Calculated properties

Task: estimate the r2SCAN+rVV10 result for the reaction Si-N + HCl → Si-Cl + H-N of one molecule with one Si-N bond in non-crystalline Si$_4$O$_5$N$_2$ (a single 1.73 Å bond taken as typical, Si under attack has 2 Si–O and 2 Si–N bonds, leaving N bridges 3 Si with angles of 107° and 129° to the attacked bond) (remark: a learned potential made the glass).
Answer: zero-point correction to the energy of the molecule beside the bond before it reacts (relative to the free gas and the empty glass) 0.05 eV